First-principles data

crystal  symmetry  theory  remark  density of states within about 0.4 eV of the Fermi level [states/eV per atom]
AuYGe  No. 186  DFT (PBEsol)  doubtful  0.213
A15 GaNb3  No. 223  PW91  -  1.306